DFT results

amorphous InGaZnO₄ generated with a cooling rate of 270 K/ps, Ga atom (bonded to 4 O and 1 H; to 4 O without the defect; 1.71 Å from the defect) at an O vacancy holding two H (charge +2; as one H on metal and a hydroxyl; the missing O was bonded to 1 In, 1 Ga and 2 Zn; nearest metals Ga at 1.8 Å, Zn at 2.1 Å, In at 2.3 Å, Zn at 2.5 Å and Zn at 3.3 Å) | r2SCAN (remark: not checked against measurements; a learned potential made the glass; without the cell's charged background, about 0.2 eV higher per unit of positive charge; with the core hole its sign may differ) | initial-state Ga 1s core-level shift (CLS) from the mean Ga binding energy in the defect-free film: 0.33 eV | initial-state contribution to the Ga 1s binding energy shift, referenced to the same atom with no defect present: 0.00 eV